Q: What does MACE-MPA-0 (machine-learned potential) give for Ga substituting for Hg in Cu2 Hg1 S2 Sn1 Te2 [Fmm2, orthorhombic] (substitution level 1/4)?
A: The substitution energy E_sub is -0.65 eV.

Task: estimate the SCAN+rVV10 result for O3 Ti1 V1 [R-3, rhombohedral].
Answer: largest on-site spin moment 2.258 μB

Task: estimate the mBJ result for P1 Rh1 S1 [P213, cubic].
Answer: photon energy at which the absorption coefficient reaches 10 μm⁻¹ 2.304 eV, R at 589 nm 43.30 %, index of refraction at 589 nm 4.849, 589 nm extinction coefficient 0.024, index of refraction at 193 nm 2.015 and 193 nm extinction coefficient 2.280

Task: estimate the PBEsol result for the In1 Se4 Sn2 (110) surface [I-42d, tetragonal] (10.4 Å thick layer).
Answer: surface energy per unit area 0.41 J m-2